An O atom (bonded to 2 In and 1 Ga; 2.73 Å from the defect) at an O vacancy (charge +2; the missing O was bonded to 3 In; nearest metals In at 2.5 Å, In at 2.6 Å, In at 2.9 Å, Ga at 3.1 Å and In at 3.2 Å) in amorphous In-Ga-O with In:Ga = 3:1 was studied in LAK on r²SCAN geometries (remark: such values missed their lab check; a learned potential made the glass; includes a lasting rearrangement of the glass), where its ¹⁷O QCC (C_Q) equals 5.59 MHz. An O atom (bonded to 1 In and 2 Ga; 2.76 Å from the defect) at an O vacancy holding one H (charge +1; as H on metal; the missing O was bonded to 1 In and 2 Ga; nearest metals Ga at 1.6 Å, In at 2.3 Å, Ga at 2.7 Å, Ga at 2.9 Å and Ga at 3.2 Å) in amorphous In-Ga-O with In:Ga = 1:5 was studied in LAK on r²SCAN geometries (remark: such values missed their lab check; a learned potential made the glass; includes a lasting rearrangement of the glass), where its ¹⁷O QCC (C_Q) equals -4.59 MHz. Within LAK on r²SCAN geometries, an O atom (bonded to 1 Ga and 2 Zn; 2.80 Å from the defect) at interstitial H (charge -1; as a hydroxyl; nearest metals Zn at 2.3 Å, Zn at 2.4 Å, Zn at 2.6 Å, Zn at 2.7 Å and Ga at 3.0 Å) in amorphous Ga-Zn oxide (Ga:Zn = 1:2) (remark: such values missed their lab check; a learned potential made the glass; metals trap two of the electrons, and in HSE06 such forms are almost never as stable as charge +1; includes a lasting rearrangement of the glass) is found to have a ¹⁷O QCC (C_Q) of 5.26 MHz. Within LAK on r²SCAN geometries, an O atom (bonded to 3 Ga; 2.89 Å from the defect) at interstitial H (charge -1; as a hydroxyl; nearest metals Ga at 2.4 Å, Ga at 2.4 Å, Ga at 2.9 Å, Ga at 3.3 Å and Ga at 3.4 Å) in amorphous Ga2O3 (remark: such values missed their lab check; a learned potential made the glass; metals trap two of the electrons; includes a lasting rearrangement of the glass) is found to have a ¹⁷O QCC (C_Q) of 4.12 MHz. Within LAK on r²SCAN geometries, an O atom (bonded to 2 Ga and 1 Zn; 3.74 Å from the defect) at an O vacancy holding one H (charge +1; as H on metal; the missing O was bonded to 3 Ga; nearest metals Ga at 1.9 Å, Ga at 2.0 Å, Ga at 2.1 Å, Ga at 3.0 Å and Ga at 3.5 Å) in amorphous Ga-Zn oxide (Ga:Zn = 5:1) (remark: such values missed their lab check; a learned potential made the glass; the sign means little, as η is near 1) is found to have a ¹⁷O QCC (C_Q) of -5.08 MHz. An O atom (bonded to 4 In; to 3 In without the defect; 2.63 Å from the defect) at an O vacancy holding two H (charge +2; as one H on metal and a hydroxyl; the missing O was bonded to 3 In and 1 Zn; nearest metals In at 2.1 Å, In at 2.1 Å, In at 2.6 Å, Zn at 2.9 Å and In at 3.2 Å) in amorphous In-Zn-O with In:Zn = 2:1 was studied in HSE06 on r²SCAN geometries (remark: such values missed their lab check; a learned potential made the glass), where its ¹⁷O QCC (C_Q) equals 3.94 MHz. Within HSE06 on r²SCAN geometries, an O atom (bonded to 1 In, 1 Ga and 2 Zn at 1.90 to 2.29 Å) in In-Ga-Zn oxide (amorphous, 2:1:1 metal atomic ratio) (melt-quench model no. 8, without defects) (remark: such values missed their lab check; a learned potential made the glass) is found to have a ¹⁷O QCC (C_Q) of 3.97 MHz. Within LAK on r²SCAN geometries, an O atom (bonded to 3 In and 1 Zn; 3.99 Å from the defect) at interstitial H (charge -1; as H on metal; nearest metals In at 1.8 Å, Zn at 2.0 Å, Ga at 2.7 Å, In at 2.8 Å and Zn at 2.9 Å) in amorphous In-Ga-Zn oxide (In:Ga:Zn = 3:1:2) (remark: such values missed their lab check; a learned potential made the glass; usually not the lowest form at this charge; includes a lasting rearrangement of the glass) is found to have a ¹⁷O QCC (C_Q) of -1.48 MHz. An O atom (bonded to 1 In and 2 Zn; 2.89 Å from the defect) at interstitial H (charge +1; as a hydroxyl; nearest metals Zn at 2.5 Å, Zn at 2.5 Å, In at 2.7 Å, In at 2.7 Å and In at 2.7 Å) in In-Ga-Zn oxide (amorphous, 1:1:2 metal atomic ratio) was studied in LAK on r²SCAN geometries (remark: such values missed their lab check; a learned potential made the glass; includes a lasting rearrangement of the glass), where its ¹⁷O QCC (C_Q) equals 4.93 MHz. Within HSE06 on r²SCAN geometries, an O atom (bonded to 1 Ga and 2 Zn; 3.42 Å from the defect) at interstitial H (charge -1; as H on metal; nearest metals Zn at 1.6 Å, Zn at 1.7 Å, Ga at 3.2 Å, Ga at 3.2 Å and Ga at 3.5 Å) in amorphous Ga-Zn-O with Ga:Zn = 1:1 (remark: such values missed their lab check; a learned potential made the glass; usually not the lowest form at this charge; includes a lasting rearrangement of the glass) is found to have a ¹⁷O QCC (C_Q) of 6.01 MHz. An O atom (bonded to 2 Ga and 2 Zn; 3.06 Å from the defect) at an O vacancy with one H 3.6 Å away (charge -1; as H on metal; the missing O was bonded to 4 Zn; the metals nearest to the vacant site are Zn at 1.6 Å, In at 1.6 Å, Zn at 1.9 Å, Zn at 3.3 Å and Zn at 3.5 Å) in In-Ga-Zn oxide (amorphous, 1:3:6 metal atomic ratio) was studied in LAK on r²SCAN geometries (remark: such values missed their lab check; a learned potential made the glass; metals trap two of the electrons, and in HSE06 such forms are almost never as stable as charge +1; the sign means little, as η is near 1), where its ¹⁷O QCC (C_Q) equals -3.18 MHz. Within r2SCAN, an O atom (bonded to 3 Ga at 1.89 to 1.96 Å) in amorphous In-Ga oxide (In:Ga = 1:2) (defect-free, quenched sample 8) (remark: such values missed their lab check; a learned potential made the glass) is found to have a ¹⁷O QCC (C_Q) of 4.16 MHz and an EFG asymmetry parameter η of 0.09. An O atom (bonded to 1 In and 2 Ga; 2.54 Å from the defect) at an O vacancy (charge 0; the missing O was bonded to 1 In, 1 Ga and 1 Zn; nearest metals Zn at 2.1 Å, In at 2.3 Å, Ga at 2.5 Å, Ga at 2.6 Å and Zn at 3.2 Å) in In-Ga-Zn oxide (amorphous, 3:2:1 metal atomic ratio) was studied in HSE06 on r²SCAN geometries (remark: such values missed their lab check; a learned potential made the glass), where its ¹⁷O QCC (C_Q) equals 3.58 MHz. Within HSE06 on r²SCAN geometries, an O atom (bonded to 2 In and 2 Ga at 1.89 to 2.47 Å) in In-Ga-Zn oxide (amorphous, 1:4:1 metal atomic ratio) (melt-quench model no. 4, without defects) (remark: such values missed their lab check; a learned potential made the glass) is found to have a ¹⁷O QCC (C_Q) of 1.87 MHz. An O atom (bonded to 3 In; 3.56 Å from the defect) at interstitial H (charge -1; as H on metal; nearest metals Zn at 1.9 Å, Ga at 2.0 Å, In at 2.1 Å, In at 3.1 Å and In at 3.1 Å) in In-Ga-Zn oxide (amorphous, 10:1:1 metal atomic ratio) was studied in HSE06 on r²SCAN geometries (remark: such values missed their lab check; a learned potential made the glass; usually not the lowest form at this charge), where its ¹⁷O QCC (C_Q) equals 5.70 MHz. Within LAK on r²SCAN geometries, an O atom (bonded to 4 Zn; 3.55 Å from the defect) at an O vacancy (charge 0; the missing O was bonded to 2 Ga and 1 Zn; nearest metals Ga at 1.6 Å, Ga at 1.8 Å, Zn at 2.5 Å, Zn at 3.0 Å and Zn at 3.4 Å) in amorphous Ga-Zn-O with Ga:Zn = 1:5 (remark: such values missed their lab check; a learned potential made the glass) is found to have a ¹⁷O QCC (C_Q) of -1.48 MHz.